compound & symmetry & functional & magnitude of e²qQ/h at the Cu site [MHz] & maximum copper nuclear quadrupole resonance (NQR) frequency [MHz] & V$_{zz}$(C) [×10²¹ V/m²] & (V$_{xx}$ − V$_{yy}$)/V$_{zz}$ at the C site \\
\hline
triclinic CaCu(CO$_{3}$)$_{2}$ & P$\bar{1}$, triclinic & r2SCAN+U & 100 & 50.1 & 2.95 & 0.27 \\